PBEsol predicts that the band of the Ta-O stretch of OH bonded to Ta (one mode per cell) at the reacting site after the step Ta-O-H* + HfCl4 → Ta-O-HfCl3* + HCl (earlier: TaCl5 binds at O-H and loses Cl as HCl, then H2O replaces the grafted group's Cl with OH, releasing HCl (four times)) on SiO2(101) (α-cristobalite, 4.9 single silanols/nm²) (1.6 nm² surface cell) (remark: not checked against measurements; the product may have lower forms; less sure, as it couples to atoms that were held) has a surface-normal component of the infrared intensity per cell of 120 km/mol.